Simulation summary

C13H12S2 (space group P21212)
functional: r2SCAN+rVV10
mean electron mass: 4.50 electron masses

Cs2Al2O(OH)6 (space group Aea2, no. 41)
functional: r2SCAN meta-GGA
mean electron mass: 0.45 electron masses

BaAgB9O15 (space group R3c, no. 161)
functional: r2SCAN meta-GGA
mean electron mass: 0.90 electron masses

TlMnBr6 (space group C2/m, no. 12)
functional: r2SCAN+U+rVV10
mean electron mass: 3.20 electron masses